Task: estimate the PBEsol ΔSCF on r2SCAN+rVV10 geometries result for a surface C atom (bonded to 3 H, and to C of the adsorbate; 1.4 Å below the adsorbate-free surface's top heavy atom) beside reacted hexafluoroacetylacetone (enol) (turned into C6H5F6O2 (with CH3 from the slab, on Si)) on (101)-oriented α-cristobalite SiO<sub>2</sub> with surface concentrations of 2.4 × 10¹⁴ OSi(CH3)3/cm² and 2.4 × 10¹⁴ OH/cm² (adsorbed at an areal density of 0.61/nm²) (remark: its lab check passed, but had no case like this; one of several forms of this termination; other products may be lower).
Answer: C 1s binding energy (referenced to the vacuum level of the adsorbate-free surface, calibrated to one measured line) 289.62 eV

Task: estimate the PBEsol ΔSCF on r2SCAN+rVV10 geometries result for a C atom (in C3H9Si; bonded to 3 H and Si, and to Ru of the surface; one of 2 alike) of reacted SiHMe3 (split into C3H9Si (on Ru) and H (on Ru)) on bare Ru(0001) (coverage 0.99 per nm²) (remark: its lab check passed, but had no case like this; other products may be lower).
Answer: C 1s BE (vs. E<sub>F</sub>, one-point calibration to experiment) 283.66 eV